r²SCAN on HSE06 geometries gives Ca on Zr's site next to Ta on Zr's site in monoclinic ZrO2 (P21/c) (charge -2, spin 1/2, about C1 symmetry, nucleus: Zr with 7 O at 1.98 to 2.34 Å, 3.9 Å from the atom with the most spin) (remark: not checked against measurements) a quadrupolar coupling constant of ⁹¹Zr of -33.6 MHz. r2SCAN meta-GGA predicts that Si3Ge (P-4m2) with N on 1.56% of the Ge sites (1.9×10²⁰ cm⁻³) (ordered alloy, periodic array of neutral dopants, at the undoped r2SCAN lattice, site symmetry m, no spin-orbit coupling) (remark: not checked against measurements; another form is close in energy, and other methods may prefer it) has a doping-induced energy shift of the lowest sublevel of the split minority-spin conduction band minimum of -0.053 eV, a weight of the conduction band minimum (CBM) state in its lowest split level, minority spin of 77 %, a doping-induced energy shift of the second-lowest CBM sublevel, minority spin of 0.180 eV and a spectral weight of the second-lowest CBM-derived level (minority spin) of 19 %. RPBE//rev-vdW-DF2 predicts that the reaction Ru(EtCp)* → Ru(cyclo[C(CH2CH2)CHCHCHCH])* + H* on Al/Ru-terminated RuAl(110) has a forward barrier E_a,fwd, referenced to the adsorbed reactant of 0.84 eV. PBEsol on r²SCAN+rVV10 geometries predicts that the Mo/o-ZrO2/Mo stack in short circuit ((001)-oriented Pca2_1 film, (110)-oriented metal) (8 cation planes thick, bcc Mo strained to fit the film, abrupt single-domain model, polarization counted from cubic fluorite, with 1/2 O added for each outermost cation at its top interface, polarized toward the top interface) (remark: not checked against measurements) has a top-interface n-type SBH change from its stoichiometric value of -0.01 eV. r2SCAN meta-GGA predicts that a Ga atom (bonded to 4 O; 3.40 Å from the defect) at an O vacancy (charge 0; the missing O was bonded to 1 Ga and 2 Zn; nearest metals Ga at 1.4 Å, Zn at 1.5 Å, Zn at 1.8 Å, Ga at 3.3 Å and Ga at 3.4 Å) in amorphous Ga-Zn oxide (Ga:Zn = 1:1) (remark: such values missed their lab check; a learned potential made the glass) has a ⁷¹Ga NMR quadrupolar coupling parameter C_Q of 13.5 MHz and an asymmetry η_Q of the quadrupole coupling tensor of 0.80. PBE0-D3(BJ)/SMD//B3LYP-D4 predicts that the aqueous In(OH)2(H2O)-OIn(OH)2(H2O) + HCl reaction (In–O cleavage, In2O3 cluster model) (3 further explicit waters, etchant at 1 mol/L, its parts already together, a path on which the metal first binds the new group) (remark: this method missed its lab check; the metal has fewer neighbors than in many solids, so may react far more easily than its film; the metal may hold too few waters; ωB97M-V's barriers on metals are below measured ones; forms with a further bridge, which can be much lower, were left out) has a per-bond log10 TST rate (rate in s⁻¹) for 1 M preassociated etchant at T = 25 °C of 8.2. HSE06 on r²SCAN geometries gives a Zn atom (neighbours O at 1.94, 1.95 and 2.00 Å; nearest metal Zn at 2.51 Å; 2.19 Å from the defect) at an O vacancy holding one H (charge 0; as H on metal; the missing O was bonded to 5 Zn; nearest metals Zn at 2.0 Å, Zn at 2.2 Å, Zn at 2.2 Å, Zn at 2.4 Å and Zn at 2.5 Å) in non-crystalline Ga-Zn oxide of metal composition Ga:Zn = 1:5 (remark: not checked against measurements; a learned potential made the glass; it may ionize in a larger cell; the isotropic part lacks core polarization; this form is never the stable one in HSE06) a ⁶⁷Zn isotropic hyperfine parameter A_iso of 243 MHz, a smallest-magnitude principal component of the zinc-67 hyperfine interaction of 231 MHz, an intermediate-magnitude ⁶⁷Zn A-tensor principal component of 236 MHz and a zinc-67 principal hyperfine parameter A of largest magnitude of 263 MHz. r²SCAN+rVV10 gives Co_2 on clean α-MoO3(010) (lowest form found, unreacted with the surface) (remark: this method missed its lab check; may include a change of the surface itself; an atom lies within the surface) a cohesive energy per atom of the adsorbed cluster, including its bonding to the surface, vs. free atoms (positive = bound) of 3.98 eV. ωB97X-D3(BJ) gives the transition state of the gas-phase ligand exchange MoH(O)2I + SiH4 → MoH2(O)2 + SiH3I (singlet path) an absolute value of the imaginary frequency of 208 1/cm, an additional inter-reactant Mo–Si bond distance of 3.00 angstrom, a Mayer bond index of the additional Mo–Si bond joining the two reactants of 0.28 and an overall charge on the first reactant's atoms by Hirshfeld (stockholder) partitioning of -0.02 e. HSE06 on r²SCAN+rVV10 geometries gives polar o-ZrO2 co-doped with cation-site La (3.12%) and anion-site Cl (1.56%) (stress-free, one quasi-random Zr31LaO63Cl cell, lowest unconstrained path found for polarization reversal in 32 formula units) (remark: not checked against measurements; the saddle is unconfirmed) a polarisation switching barrier of 41.2 meV per formula unit. G0W0@ωB97X-D3(BJ)//ωB97X-D3(BJ) gives gaseous InMe(OMe) (name: methoxo(methyl)indium) (remark: not checked against measurements) a binding energy of occupied level 7, counted from the highest, with levels of like energy grouped of 14.1 eV, a binding energy of occupied level 8, counted from the highest, with levels of like energy grouped of 14.2 eV, a binding energy of occupied level 9, counted from the highest, with levels of like energy grouped of 14.3 eV, a binding energy of occupied level 10, counted from the highest, with levels of like energy grouped of 14.7 eV, a binding energy of occupied level 11, counted from the highest, with levels of like energy grouped of 15.0 eV and a binding energy of occupied level 12, counted from the highest, with levels of like energy grouped of 15.2 eV. r2SCAN meta-GGA predicts that Ca on Hf's site next to a vacancy of O in monoclinic HfO2 (P21/c) (in its lowest form at each charge) (remark: the supercell may bias an open shell's anisotropy; not checked against measurements) has a rate of change of the formation energy with equibiaxial tensile strain in (001), charge -1, Fermi level at the top of the valence band of -91 meV/% and a rate of change of formation energy with axial tensile strain, stress applied along [100] only, charge -1, electron chemical potential at the valence band maximum of -81 meV/%. ωB97M-V/SMD//B3LYP-D4 with no outer waters predicts that aqueous-phase [VO(H3SiO4)2(H2O)3]+ (distorted octahedral, singlet, ligand bound by 2 O, protonated at O ×6; ligand, in any protonation state: silicate) has a HOMO level of -11.484 eV, an E(LUMO) (may correspond to a diffuse state) of -1.506 eV, a ΔE_solv (continuum model) of -387.2 kJ/mol and a molecular dipole moment referenced to the center of mass of 18.19 D. r²SCAN+rVV10//rev-vdW-DF2 gives the reaction H2* → 2 H* on Al/Ir-terminated IrAl(110) precovered with 3.9 Al per nm² (1.02 nm² cell) (remark: the same calculation in rev-vdW-DF2 missed its lab check on clean surfaces' barriers) a forward barrier E_a,fwd, referenced to the adsorbed reactant of 1.18 eV, a reverse barrier referenced to the products adsorbed separately of 2.64 eV and an E_TS relative to the gas-phase reactant of 1.11 eV. RPBE//rev-vdW-DF2 predicts that Ti(CH3)Cl3* → TiCl3* + CH3* on C-precovered, Al-terminated Al3Ti(110) (10.7 C/nm²) (1.4 nm² cell) (remark: the layer has a lower arrangement that the search missed; the surface itself rearranges; counts from the reactant's rearranged layer; the top may be too high, as its layer is in a higher form than the reactant's; may include a further rebuilding of the surface; any barrier to entering the layer is left out) has an E_TS relative to the gas-phase reactant of -1.85 eV. DFT (PBEsol) gives Br diffusing interstitially in rutile GeO2 (path: the lowest for long-range travel, charge -1) (remark: not checked against measurements) a migration energy of 0.80 eV.